## NbAl in Cmmm, no. 65
r2SCAN meta-GGA results
wavelength (dip in reflectance): 440 nm
reflectance (dip in reflectance): 45 %

## Ba2ZrS4 in P21/m, no. 11
r2SCAN+rVV10 results
electrons per atom (filled shells, Ba 5p): 6.0
band centre from the valence band top (filled shells, Ba 5p): -11.92 eV
electrons per atom (filled shells, Zr 4d): 2.8
electrons per atom (filled shells, S 3p): 5.0
band centre from the valence band top (filled shells, S 3p): -1.37 eV

## ScNiAuZn in F-43m, no. 216
r2SCAN meta-GGA results
volume: 15.4 Å³ per atom

## Cs2SbCl4F2 in P-1, no. 2
r2SCAN+rVV10 shifted to the HSE06 gap results
refractive index at 589 nm (at 56° from b): 1.37
refractive index at 589 nm (at 52° from c): 1.68
refractive index at 589 nm (at 36° from a): 1.88

## LaScNi2Si4 in Amm2
r2SCAN meta-GGA results
plasma frequency: 4.31 eV
rms Fermi velocity: 5.65 ×10⁵ m/s
resistivity times mean free path: 15.7 ×10⁻¹⁶ Ω m²
lowest plasma frequency: 3.43 eV
highest plasma frequency: 4.76 eV
resistivity times mean free path along best axis: 13.1 ×10⁻¹⁶ Ω m²

## MnNbS4 in C2/m, no. 12
r2SCAN+rVV10 results
absorption of a small sphere in water (400 to 700 nm): 16 μm²/μm³
absorption of a small sphere in water (700 to 1350 nm): 6.4 μm²/μm³

## Sc3TaCo4 in Pmmm, no. 47
r2SCAN meta-GGA results
reflectance (450 nm): 52 %
reflectance (550 nm): 49 %
reflectance (633 nm): 45 %
reflectance (650 nm): 45 %

## Sr2YbAsCl3 in P4/mmm, no. 123
r2SCAN+rVV10 results
electron density of states mass: 0.89 m_e
effective density of conduction states at 300 K: 2.1e+19 per cm³
distance to the next conduction band: 0.00 eV
hole mass: 18 m_e
hole density of states mass: 18 m_e
effective density of valence states at 300 K: 1.9e+21 per cm³